According to rev-vdW-DF2, an ordered monolayer of the silanetriol C4H12O3Si (O-H* + R-Si(OH)3 → O-Si(OH)2R* + H2O, R = butyl) on 4H-SiC(0001), with one OH on each top Si atom (4.88 molecules per nm², 2 per cell) (remark: on the hexagonally stacked one of this polytype's two terraces; the silanes aren't cross-linked) has a number of gauche defects in the tails of 0 per cell, a mean number of surface anchoring bonds of 1 per molecule and an average distance from the adsorbate's Si to the surface O atoms it is bonded to of 1.65 Å.
According to HSE06 on r2SCAN+rVV10 geometries, w-GaN:Lu with Lu at 33.3% of cation sites (Ga32Lu16N48 SQS (one configuration), (0001) film strained biaxially by -2%, homogeneous +P to -P or reverse switching through the layered hexagonal structure) has a calculated VBM–CBM gap (at the transition state) of 2.76 eV.